Calculated properties

Hf₃Pd₂In₃(101̄0) (P6̄2m) (slab thickness = 6.4 Å) was studied in AM05 (remark: doubtful: it includes the strain energy of another functional's geometry), where its surface energy equals 1.95 J/m².
The (110) surface of HfTa4C5 (I4/m) (10.0 Å film) was studied in SCAN+rVV10 (remark: doubtful: it includes the strain energy of another functional's geometry), where its surface energy equals 2.88 J/m².